First-principles data

Crystal  Case  Functional  Remark  Result
Al2O3 (amorphous, 7.2 surface OH per nm²)  O atom (bonded to C, and to Al of the surface) of intact adsorbed HCHO, coverage = 0.90/nm2  HSE06 ΔSCF on r²SCAN+rVV10 geometries  not checked against measurements; one small patch, and a learned potential made the glass; the surface is metastable, as it has a lower form; at best metastable, as a reacted form is lower; less sure, as electrons probably drifted into a level that the hole pulls down  core-level O 1s binding-energy shift (relative to O bonded to C in gaseous HCHO) -0.07 eV
amorphous oxide with a metal composition of In:Ga:Zn = 3:1:1  O atom (neighbours Ga at 1.92 Å (which has 4 O), Ga at 1.97 Å (5 O), In at 2.20 Å (6 O), In at 2.26 Å (5 O); 2.93 Å from the defect) at interstitial H (charge -1; as H on metal; nearest metals In at 1.9 Å, In at 1.9 Å, Ga at 2.7 Å, Zn at 3.0 Å and Zn at 3.0 Å)  LAK ΔSCF on r²SCAN geometries  not checked against measurements; a learned potential made the glass; usually not the lowest form at this charge; includes a lasting rearrangement of the glass; without the cell's charged background, about 0.2 eV higher per unit of positive charge  core-level O 1s binding-energy shift (relative to its element's mean in the defect-free film) 0.71 eV
sinoite (Si2N2O)  vacancy–N complex (V_O–N_O), charge -1, atom: O with 2 Si at 1.62 to 1.63 Å, 3.6 Å from the defect  PBEsol ΔSCF on r²SCAN geometries  such values missed their lab check  core-level O 1s binding-energy shift (relative to the perfect crystal) -0.64 eV
amorphous InGaZnO4 of low density (5.24 g/cm³)  O atom (neighbours Ga at 1.87 Å (which has 4 O), Zn at 1.97 Å (3 O), In at 2.17 Å (5 O), Zn at 2.34 Å (3 O); 2.69 Å from the defect) at interstitial H (charge -1; as H on metal; nearest metals Zn at 1.6 Å, Zn at 1.8 Å, Zn at 3.3 Å, Ga at 3.4 Å and Ga at 3.7 Å)  LAK ΔSCF on r²SCAN geometries  not checked against measurements; a learned potential made the glass; usually not the lowest form at this charge; without the cell's charged background, about 0.2 eV higher per unit of positive charge  core-level O 1s binding-energy shift (relative to its element's mean in the defect-free film) -0.44 eV